Computed values

At the r2SCAN+rVV10 level, one Ru atom on free-standing pristine monolayer 1H-MoS2, at 6% biaxial tension (where it lands) (remark: this method missed its lab check) shows a distance from the sheet's mid-plane of 2.62 Å.

At the HSE06 ΔSCF on r2SCAN+rVV10 geometries level, a surface O atom (bonded to H and 2 Al, and to Al of the adsorbate; donating 2 H bonds to O; level with the adsorbate-free surface's top heavy atom; one of 3 alike) beside intact adsorbed AlBr3 on hydroxylated α-Al2O3(0001) (15.3 bridging OH/nm²) (surface concentration Γ = 0.73 nm⁻²) (remark: its lab check passed, but had no case like this) shows a core-level O 1s binding energy (from the vacuum level of the adsorbate-free surface, calibrated to one measured line) of 536.15 eV and a core-level O 1s binding-energy shift (relative to the substrate's own line) of 1.99 eV.